According to r2SCAN+rVV10, C12H11N3 [P21, No. 4] has a minimum H–N interatomic distance of 1.03 Å, a minimum C–H interatomic distance of 1.08 Å, a N–N nearest-neighbor distance of 1.27 Å and a minimum C–N interatomic distance of 1.39 Å.